{"compound": "V2SSeTe2", "space_group": "R3m", "system": "at the lattice parameters of Zr2SSeTe2", "method": "HLE17", "magnetic moment per atom [μB/atom]": 0.35}
{"compound": "VW2S4", "space_group": "C2/m", "method": "PBEsol", "magnetic moment per atom [μB/atom]": 0.04}
{"compound": "MoCl3", "space_group": "R-3c", "method": "rSCAN", "magnetic moment per atom [μB/atom]": 0.00}
{"compound": "Co5Al4Ge", "space_group": "P4/mmm", "system": "uniaxial [001] strain of +1%", "method": "PBEsol", "magnetic moment per atom [μB/atom]": 0.12}
{"compound": "HfCo2Al", "space_group": "I4/mmm", "method": "mBEEF", "magnetic moment per atom [μB/atom]": 0.25, "measured": "HfCo2Al (Fm-3m): saturation moment per atom 0.203 μB (at 4.2 or 5 K)"}
{"compound": "CaMgVI6", "space_group": "P312", "method": "DSH", "magnetic moment per atom [μB/atom]": 0.33}
{"compound": "MgMnSi", "space_group": "P4/nmm", "method": "PBEsol+SOC", "magnetic moment per atom [μB/atom]": 0.60}
{"compound": "V2ZrS5Te", "space_group": "P3m1", "system": "at the lattice parameters of V2MoS5Te", "method": "HSE06+D3(BJ)", "magnetic moment per atom [μB/atom]": 0.24}
{"compound": "Pt7Ni2", "space_group": "P-31m", "method": "BEEF-vdW", "magnetic moment per atom [μB/atom]": 0.42}
{"compound": "Ni2VPO7", "space_group": "Cm", "method": "PBEsol+U", "magnetic moment per atom [μB/atom]": 0.36}
{"compound": "Fr2MnI6", "space_group": "Fm-3m", "method": "PBEsol", "magnetic moment per atom [μB/atom]": 0.34}
{"compound": "LaMnSbO6", "space_group": "P312", "method": "MS0", "magnetic moment per atom [μB/atom]": 0.33}
{"compound": "CuAuMnGeSe4", "space_group": "I-4", "method": "r2SCAN", "magnetic moment per atom [μB/atom]": 0.62}
{"compound": "rutile MoO2", "method": "MS2", "magnetic moment per atom [μB/atom]": 0.67}
{"compound": "La2AlNiO6", "space_group": "C2/m", "method": "LDA", "magnetic moment per atom [μB/atom]": 0.10}
{"compound": "NaNdSe2", "space_group": "R-3m", "method": "HSE12", "magnetic moment per atom [μB/atom]": 0.75}
{"compound": "Fe2CoIr6", "space_group": "P-31m", "system": "under biaxial strain of +4.5% in the (0001) plane", "method": "PBEsol", "magnetic moment per atom [μB/atom]": 0.79}
{"compound": "Mg3Mn3Se4Te2", "space_group": "P3m1", "system": "at the lattice parameters of Mg3Zn3Se4Te2", "method": "mTASK", "magnetic moment per atom [μB/atom]": 1.25}
{"compound": "BaIrF6", "space_group": "R-3m", "system": "under biaxial strain of -1.5% in the (11-20) plane", "method": "r2SCAN", "magnetic moment per atom [μB/atom]": 0.12}
{"compound": "BaMn2Sb2", "space_group": "I4/mmm", "method": "LDA", "remark": "not the ground state", "magnetic moment per atom [μB/atom]": 1.31}
{"compound": "Mn3Pb", "space_group": "P63/mmc", "method": "HSE12s", "magnetic moment per atom [μB/atom]": 3.48}
{"compound": "Cu2GaFeTe4", "space_group": "I-4", "method": "WC", "magnetic moment per atom [μB/atom]": 0.46}
{"compound": "VS2", "space_group": "R3m", "system": "ε = -3.6% along [1-100], all other strain components zero", "method": "rVV10", "magnetic moment per atom [μB/atom]": 0.28}
{"compound": "ZrV2N3", "space_group": "P4/mmm", "method": "PBEsol", "magnetic moment per atom [μB/atom]": 0.02}